crystal	space group	theory	formation energy [eV/atom]
Ni<sub>5</sub>Pd<sub>3</sub>Si<sub>2</sub>Ge<sub>6</sub>	Pm	PET-OMat-S (machine-learned potential)	-0.4